Simulation summary

At the DFT-HSE06 level, near-interface O interstitial in the m-ZrO2(001)/a-SiO2 stack (3.6 Å into the monoclinic ZrO2 from interface 1, bonded to 1 O + 3 Zr at charge +2, bonded to 3 Zr at charge -2) (remark: one site in one model; its depth differs with its charge; this method missed its lab check) shows an isotropic O-17 hyperfine coupling of the atom with the most spin (charge state +1) of -51.8 MHz.